Calculated properties

## a-SiO2 with 4.1 surface OH sites per nm², band of the Si-O stretch of OH bonded to Si (the higher in wavenumber of 2 such; one mode per cell) at the reacting site before the step O-H* + O-HfCl3* → (O)2HfCl2* + HCl (earlier: HfCl4 binds at O-H and loses Cl as HCl), 1.5 nm² supercell
DFT-PBEsol results
remark: such values missed their lab check in r2SCAN+rVV10; one small patch, and a learned potential made the glass
harmonic wavenumber: 1039 cm-1

## β-Si3N4(0001) with 6.0 NH2 and 6.0 NH per nm², band of the scissor of NH2 bonded to Hf and Si (2 modes per cell) at the reacting site after the step N-H* + N-Hf(NH2)3* → (N)2Hf(NH2)2* + NH3 (earlier: HfCl4 binds at N-H and loses Cl as HCl, then NH3 replaces the grafted group's Cl with NH2, releasing HCl (three times)), 1.5 nm² cell
r²SCAN+rVV10 results
remark: such values missed their lab check in r2SCAN+rVV10; the product may have lower forms
harmonic wavenumber (intensity-weighted mean): 1559 cm-1
harmonic wavenumber with D in place of H: 1157 cm-1

## Si(110) surface with all other sites capped by H, band of the rock of CH3 bonded to Ge (2 modes per cell) at the reacting site before the step CH3* + H* → CH4(g) (at two bonded surface atoms (Ge-CH3 and Ge-H)), 1.3 nm² supercell
r²SCAN+rVV10 results
harmonic wavenumber (intensity-weighted mean): 788 cm-1
harmonic wavenumber with D in place of H: 597 cm-1

## aminated monoclinic HfO2(001), with 3.8 bridging NH2 and 3.8 bridging OH per nm², band of the antisymmetric C-H stretch of CH3 bonded to Si (6 modes per cell) at the reacting site after the step N-H* + SiMe3(NMe2) → N-SiMe3* + HNMe2, 1.1 nm² cell
DFT-PBEsol results
remark: such values missed their lab check in r2SCAN+rVV10; the product may have lower forms
harmonic wavenumber (intensity-weighted mean): 3031 cm-1

## a-InGaZnO4 with 6.9 surface OH sites per nm², band of the O-H stretch of OH bonded to Ga and In (one mode per cell) at the reacting site before the step O-H* + MoO2Cl2 → O-MoO2Cl* + HCl, 1.2 nm² supercell
DFT-PBEsol results
remark: such values missed their lab check in r2SCAN+rVV10; one small patch, and a learned potential made the glass
harmonic wavenumber: 3670 cm-1

## bare GaAs(110), band of the antisymmetric N-C stretch of CH3 bonded to N (one mode per cell) at the reacting site after the step SiMe3(NMe2) → SiMe3* + NMe2*, 1.4 nm² cell
rev-vdW-DF2 results
remark: the product may have lower forms
harmonic wavenumber: 1170 cm-1

## indium phosphide, complex formed by In-site Be and P-site Se, charge 0, C3v symmetry, local vibrational mode: the highest of 4, 2-fold degenerate
DFT-r2SCAN results
harmonic wavenumber: 485 cm-1
harmonic wavenumber (64-site cell, one k-point): 486 cm-1

## bare ruthenium (0001) substrate, band of the up-and-down vibration of H bonded to three Ru (2 modes per cell) at the reacting site after the step SiH2Cl* → SiH2* + Cl* (earlier: SiH2Cl2 dissociates at its bond to Cl), 1.0 nm² supercell
r²SCAN+rVV10 results
remark: such values missed their lab check in r2SCAN+rVV10; two H had left the Si atom beforehand, which the equation doesn't show; the product may have lower forms
harmonic wavenumber (intensity-weighted mean): 1173 cm-1
harmonic wavenumber with D in place of H: 830 cm-1

## 2H-tungsten disulfide in P6_3/mmc, complex formed by S-site C and a missing S atom, 2H polytype, at the measured lattice, charge -1, Cs but nearly C3v symmetry, local vibrational mode: the 3rd highest of 3
DFT-HSE06 results
harmonic wavenumber: 557 cm-1

## bare α-Al2O3(0001), band of the antisymmetric Al-O stretch of O bonded to three Al and Mo (mixed with the Al-F stretch of F bonded to Al and Mo; the lower in wavenumber of 2 such; one mode per cell) at the reacting site after the step MoF6 → MoF5* + F*, 1.4 nm² cell
r²SCAN+rVV10 results
remark: such values missed their lab check in r2SCAN+rVV10; the product may have lower forms; less sure, as it couples to atoms that were held
harmonic wavenumber: 736 cm-1

## ordered Hf0.5Zr0.5O2 in Pc, complex formed by O-site C and Hf-site W, polar orthorhombic phase, Hf and Zr in alternate (001) planes, charge 0, at a 3-fold site of O, C1 symmetry, local vibrational mode: the only one, mainly a stretch of W-C
DFT-r2SCAN results
remark: its lab check passed, but had no case like this
harmonic wavenumber: 1078 cm-1
harmonic wavenumber (¹³C in place of ¹²C at the defect's C): 1039 cm-1

## bare Mo(110), band of the C-H stretch of CH3 bonded to Al and Mo (the lower in wavenumber of 2 such; one mode per cell) at the reacting site after the step AlMe3 → AlMe2* + Me*, 1.1 nm² cell
DFT-PBEsol results
remark: such values missed their lab check in r2SCAN+rVV10; the product may have lower forms
harmonic wavenumber: 2541 cm-1

## 4H-SiC in P63mc, P on Si's site next to interstitial N, 4H polytype, charge +1, C1 symmetry, local vibrational mode: the 3rd highest of 4
HSE06 at r²SCAN's lattice results
remark: may lie within the host's longitudinal optical band
harmonic wavenumber: 1011 cm-1

## bare Cu(111), band of the bend of CH bonded to two C and Cu (the 7th highest in wavenumber of 8 such; 2 modes per cell) at the reacting site after the step RuCp2 → Ru(C5H5)* + C5H5*, 0.9 nm² cell
DFT-PBEsol results
remark: such values missed their lab check in r2SCAN+rVV10; the product may have lower forms
harmonic wavenumber (intensity-weighted mean): 706 cm-1

## hydroxylated bixbyite In2O3(111), with 3.4 bridging OH per nm², band of the In-O stretch of OH bonded to Hf and In (mixed with the symmetric In-O stretch of OH bonded to three In; one mode per cell) at the reacting site after the step O-H* + HfCl4 → O-HfCl3* + HCl, 1.8 nm² cell
DFT-PBEsol results
remark: such values missed their lab check in r2SCAN+rVV10; the product may have lower forms; less sure, as it couples to atoms that were held
harmonic wavenumber: 387 cm-1

## O-covered W(110) (2×1, 0.5 ML, threefold hollows), band of the antisymmetric W-O stretch of O bonded to Si and three W (the higher in wavenumber of 2 such; one mode per cell) at the reacting site after the step SiMe3(NMe2) → SiMe3* + NMe2*, 1.1 nm² supercell
rev-vdW-DF2 results
remark: such values missed their lab check in r2SCAN+rVV10; the product may have lower forms
harmonic wavenumber: 432 cm-1

## gallium nitride, complex formed by a N interstitial and a N interstitial, charge 0, C1 symmetry, local vibrational mode: the highest of 7 found about its light atoms, shared by the defect's N and N
HSE06 at r²SCAN's lattice results
harmonic wavenumber: 1652 cm-1

## zinc-blende GaP in F-43m, Si on Ga's site next to a vacancy of Ga, charge -2, Cs symmetry, local vibrational mode: the highest of 4, mainly a stretch of P-Si
RPBE at r²SCAN's lattice results
harmonic wavenumber (64-site cell, one k-point): 480 cm-1

## 2H-molybdenum disulfide, complex formed by S-site N and a missing S atom, 2H polytype, at the measured lattice, charge -1, C3v symmetry, local vibrational mode: the highest of 2, 2-fold degenerate
RPBE results
harmonic wavenumber: 652 cm-1

## bare iridium (111) substrate, band of the skeletal bend at C bonded to three C and Pt (mixed with the skeletal bend at CH bonded to two C, Ir and Pt; Ir-C stretch of CH2 bonded to C and Ir; the 2nd highest in wavenumber of 3 such; one mode per cell) at the reacting site after the step Pt(MeCp)Me3 → C9H15Pt* + H* (Pt(MeCp)Me3 dissociates at a C-H bond of the ring's methyl), 1.0 nm² supercell
rev-vdW-DF2 results
remark: such values missed their lab check in r2SCAN+rVV10; the product may have lower forms
harmonic wavenumber: 563 cm-1

## bare (0001) surface of hexagonal La2O3, band of the C-H stretch of CH3 bonded to N (the 2nd highest in wavenumber of 3 such; one mode per cell) at the reacting site after the step SiMe3(NMe2) → SiMe3* + NMe2*, 1.2 nm² supercell
rev-vdW-DF2 results
remark: such values missed their lab check in r2SCAN+rVV10; the product may have lower forms
harmonic wavenumber: 2779 cm-1

## H/Ge(100)-(2×1) at 1 ML coverage (one H on each dimerized Ge), band of the C-H stretch of CH3 bonded to N (the lower in wavenumber of 2 such; one mode per cell) at the reacting site after the step Ge-H* + Hf(NEtMe)4 → Ge-NEtMe* + HfH(NEtMe)3, 1.3 nm² supercell
r²SCAN+rVV10 results
remark: the product may have lower forms
harmonic wavenumber: 2930 cm-1
anharmonic wavenumber (Morse estimate): 2791 cm-1
harmonic wavenumber with D in place of H: 2113 cm-1